First-principles data

## ligand-exchange pathway from WHF₅ + SiH₄ to WH₂F₄ + SiH₃F in the gas phase
ωB97M-V//ωB97X-D3(BJ) results
ratio of the Eckart tunneling-corrected to the uncorrected rate constant for the highest TS at 100 °C: 1
ratio of the Eckart tunneling-corrected to the uncorrected rate constant for the highest TS at 200 °C: 1
ratio of the Eckart tunneling-corrected to the uncorrected rate constant for the highest TS at 300 °C: 1
ratio of the Eckart tunneling-corrected to the uncorrected rate constant for the highest TS at 400 °C: 1

## gas-phase ligand exchange Nb((CH3)3CN)(N(CH3)2)3 + BCl3 → Nb((CH3)3CN)(N(CH3)2)2Cl + BCl2N(CH3)2
ωB97M-V//ωB97X-D3(BJ) results
ratio of the Eckart tunneling-corrected to the uncorrected rate constant for the highest TS at 100 °C: 1
ratio of the Eckart tunneling-corrected to the uncorrected rate constant for the highest TS at 200 °C: 1
ratio of the Eckart tunneling-corrected to the uncorrected rate constant for the highest TS at 300 °C: 1
ratio of the Eckart tunneling-corrected to the uncorrected rate constant for the highest TS at 400 °C: 1

## BH(CH₃)₂ + H₂ → BH₂CH₃ + CH₄ (gas-phase protonolysis)
ωB97M-V//ωB97X-D3(BJ) results
ratio of the Eckart tunneling-corrected to the uncorrected rate constant for the highest TS at 100 °C: 2.5
ratio of the Eckart tunneling-corrected to the uncorrected rate constant for the highest TS at 200 °C: 1.7
ratio of the Eckart tunneling-corrected to the uncorrected rate constant for the highest TS at 300 °C: 1.4
ratio of the Eckart tunneling-corrected to the uncorrected rate constant for the highest TS at 400 °C: 1.3

## WF₅I + HI → WF₄I₂ + HF (gas-phase protonolysis)
ωB97M-V//ωB97X-D3(BJ) results
ratio of the Eckart tunneling-corrected to the uncorrected rate constant for the highest TS at 100 °C: 1.5
ratio of the Eckart tunneling-corrected to the uncorrected rate constant for the highest TS at 200 °C: 1.3
ratio of the Eckart tunneling-corrected to the uncorrected rate constant for the highest TS at 300 °C: 1.2
ratio of the Eckart tunneling-corrected to the uncorrected rate constant for the highest TS at 400 °C: 1.1

## RhCl₃ + H₂O₂ → Rh(OOH)Cl₂ + HCl (gas-phase protonolysis)
ωB97M-V//ωB97X-D3(BJ) results
ratio of the Eckart tunneling-corrected to the uncorrected rate constant for the highest TS at 100 °C: 1
ratio of the Eckart tunneling-corrected to the uncorrected rate constant for the highest TS at 200 °C: 1
ratio of the Eckart tunneling-corrected to the uncorrected rate constant for the highest TS at 300 °C: 1
ratio of the Eckart tunneling-corrected to the uncorrected rate constant for the highest TS at 400 °C: 1

## gas-phase ligand exchange CpIr(COD) + CH₃OH → Ir(CH₃O)(COD) + CpH, cod: 1,5-cyclooctadiene
ωB97M-V//ωB97X-D3(BJ) results
ratio of the Eckart tunneling-corrected to the uncorrected rate constant for the highest TS at 100 °C: 1
ratio of the Eckart tunneling-corrected to the uncorrected rate constant for the highest TS at 200 °C: 1
ratio of the Eckart tunneling-corrected to the uncorrected rate constant for the highest TS at 300 °C: 1
ratio of the Eckart tunneling-corrected to the uncorrected rate constant for the highest TS at 400 °C: 1

## gas-phase addition reaction of MoO₂Br₂ with HBr giving MoO(OH)Br₃
ωB97M-V//ωB97X-D3(BJ) results
ratio of the Eckart tunneling-corrected to the uncorrected rate constant for the highest TS at 100 °C: 2
ratio of the Eckart tunneling-corrected to the uncorrected rate constant for the highest TS at 200 °C: 1.5
ratio of the Eckart tunneling-corrected to the uncorrected rate constant for the highest TS at 300 °C: 1.3
ratio of the Eckart tunneling-corrected to the uncorrected rate constant for the highest TS at 400 °C: 1.2

## gas-phase protolysis Ir(MeCp)(chd) + HBr → Ir(chd)Br + MeCpH, MeCpH: 1-methylcyclopentadiene, chd: 1,3-cyclohexadiene
ωB97M-V//ωB97X-D3(BJ) results
ratio of the Eckart tunneling-corrected to the uncorrected rate constant for the highest TS at 100 °C: 1
ratio of the Eckart tunneling-corrected to the uncorrected rate constant for the highest TS at 200 °C: 1
ratio of the Eckart tunneling-corrected to the uncorrected rate constant for the highest TS at 300 °C: 1
ratio of the Eckart tunneling-corrected to the uncorrected rate constant for the highest TS at 400 °C: 1

## gas-phase protolysis Pt(CH3)3Cp + CH3OH → Pt(CH3O)(CH3)3 + CpH
ωB97M-V//ωB97X-D3(BJ) results
ratio of the Eckart tunneling-corrected to the uncorrected rate constant for the highest TS at 100 °C: 1
ratio of the Eckart tunneling-corrected to the uncorrected rate constant for the highest TS at 200 °C: 1
ratio of the Eckart tunneling-corrected to the uncorrected rate constant for the highest TS at 300 °C: 1
ratio of the Eckart tunneling-corrected to the uncorrected rate constant for the highest TS at 400 °C: 1

## H + Ta(CH₃)₃Cl₂ → H₂ + Ta(CH₂)(CH₃)₂Cl₂ (abstraction, gas phase)
ωB97M-V//ωB97X-D3(BJ) results
ratio of the Eckart tunneling-corrected to the uncorrected rate constant for the highest TS at 100 °C: 4.9
ratio of the Eckart tunneling-corrected to the uncorrected rate constant for the highest TS at 200 °C: 2.6
ratio of the Eckart tunneling-corrected to the uncorrected rate constant for the highest TS at 300 °C: 1.9
ratio of the Eckart tunneling-corrected to the uncorrected rate constant for the highest TS at 400 °C: 1.6

## formation of RhH(SH)Cl₃ from RhCl₃ and H₂S by gas-phase oxidative addition
ωB97M-V//ωB97X-D3(BJ) results
Eckart tunneling coefficient at the highest-lying TS of the triplet channel at 100 °C: 1.5
Eckart tunneling coefficient at the highest-lying TS of the triplet channel at 200 °C: 1.3
Eckart tunneling coefficient at the highest-lying TS of the triplet channel at 300 °C: 1.2
Eckart tunneling coefficient at the highest-lying TS of the triplet channel at 400 °C: 1.1

## gas-phase protolysis Pt(acac)2 + (CH3)2NNH2 → Pt(CH3N(CH3)NH)(acac) + Hacac, Hacac: acetylacetone (enol), acac: acetylacetonate
ωB97M-V//ωB97X-D3(BJ) results
ratio of the Eckart tunneling-corrected to the uncorrected rate constant for the highest TS at 100 °C: 1
ratio of the Eckart tunneling-corrected to the uncorrected rate constant for the highest TS at 200 °C: 1
ratio of the Eckart tunneling-corrected to the uncorrected rate constant for the highest TS at 300 °C: 1
ratio of the Eckart tunneling-corrected to the uncorrected rate constant for the highest TS at 400 °C: 1

## MoO₂Cl₂ + PH₃ → MoO₂(PH₂)Cl + HCl (gas-phase protonolysis)
ωB97M-V//ωB97X-D3(BJ) results
ratio of the Eckart tunneling-corrected to the uncorrected rate constant for the highest TS at 100 °C: 1.5
ratio of the Eckart tunneling-corrected to the uncorrected rate constant for the highest TS at 200 °C: 1.3
ratio of the Eckart tunneling-corrected to the uncorrected rate constant for the highest TS at 300 °C: 1.2
ratio of the Eckart tunneling-corrected to the uncorrected rate constant for the highest TS at 400 °C: 1.1

## gas-phase ligand exchange Rh(Me-amd)(CO)2 + SiH2Cl2 → RhCl(CO)2 + SiH2ClN(C(CH3)(NCH3))(CH3), Me-amd: N,N'-dimethylacetamidinate
ωB97M-V//ωB97X-D3(BJ) results
ratio of the Eckart tunneling-corrected to the uncorrected rate constant for the highest TS at 100 °C: 1
ratio of the Eckart tunneling-corrected to the uncorrected rate constant for the highest TS at 200 °C: 1
ratio of the Eckart tunneling-corrected to the uncorrected rate constant for the highest TS at 300 °C: 1
ratio of the Eckart tunneling-corrected to the uncorrected rate constant for the highest TS at 400 °C: 1

## B(CH₃)₂(OCH₃) + CH₃OH → B(CH₃)(OCH₃)₂ + CH₄ (gas-phase protonolysis)
ωB97M-V//ωB97X-D3(BJ) results
ratio of the Eckart tunneling-corrected to the uncorrected rate constant for the highest TS at 100 °C: 5
ratio of the Eckart tunneling-corrected to the uncorrected rate constant for the highest TS at 200 °C: 2.4
ratio of the Eckart tunneling-corrected to the uncorrected rate constant for the highest TS at 300 °C: 1.8
ratio of the Eckart tunneling-corrected to the uncorrected rate constant for the highest TS at 400 °C: 1.5

## the gas-phase oxygen transfer WCp2 + N2O → WOCp2 + N2
ωB97M-V//ωB97X-D3(BJ) results
remark: spin-contaminated
κ_Eckart (singlet path, highest TS, 100 °C): 1
κ_Eckart (singlet path, highest TS, 200 °C): 1
κ_Eckart (singlet path, highest TS, 300 °C): 1
κ_Eckart (singlet path, highest TS, 400 °C): 1

## gas-phase protolysis Cu(dmap)2 + CH3CH(CH3)OH → Cu(CH3CH(CH3)O)(dmap) + Hdmap, Hdmap: 1-dimethylamino-2-propanol, dmap: 1-dimethylamino-2-propoxide
ωB97M-V//ωB97X-D3(BJ) results
ratio of the Eckart tunneling-corrected to the uncorrected rate constant for the highest TS at 100 °C: 1
ratio of the Eckart tunneling-corrected to the uncorrected rate constant for the highest TS at 200 °C: 1
ratio of the Eckart tunneling-corrected to the uncorrected rate constant for the highest TS at 300 °C: 1
ratio of the Eckart tunneling-corrected to the uncorrected rate constant for the highest TS at 400 °C: 1

## the gas-phase protolysis SiF4 + HN(CH3)2 → SiF3N(CH3)2 + HF
ωB97M-V//ωB97X-D3(BJ) results
ratio of the Eckart tunneling-corrected to the uncorrected rate constant for the highest TS at 100 °C: 1.3
ratio of the Eckart tunneling-corrected to the uncorrected rate constant for the highest TS at 200 °C: 1.2
ratio of the Eckart tunneling-corrected to the uncorrected rate constant for the highest TS at 300 °C: 1.1
ratio of the Eckart tunneling-corrected to the uncorrected rate constant for the highest TS at 400 °C: 1.1

## formation of RhH(PH₂)Cl(CO)₂ from RhCl(CO)₂ and PH₃ by gas-phase oxidative addition
ωB97M-V//ωB97X-D3(BJ) results
ratio of the Eckart tunneling-corrected to the uncorrected rate constant for the highest TS at 100 °C: 1
ratio of the Eckart tunneling-corrected to the uncorrected rate constant for the highest TS at 200 °C: 1
ratio of the Eckart tunneling-corrected to the uncorrected rate constant for the highest TS at 300 °C: 1
ratio of the Eckart tunneling-corrected to the uncorrected rate constant for the highest TS at 400 °C: 1

## ligand-exchange pathway from W(CH₃)₃Br₂ + Al(CH₃)₃ to W(CH₃)₄Br + Al(CH₃)₂Br in the gas phase
ωB97M-V//ωB97X-D3(BJ) results
ratio of the Eckart tunneling-corrected to the uncorrected rate constant for the highest TS at 100 °C: 1
ratio of the Eckart tunneling-corrected to the uncorrected rate constant for the highest TS at 200 °C: 1
ratio of the Eckart tunneling-corrected to the uncorrected rate constant for the highest TS at 300 °C: 1
ratio of the Eckart tunneling-corrected to the uncorrected rate constant for the highest TS at 400 °C: 1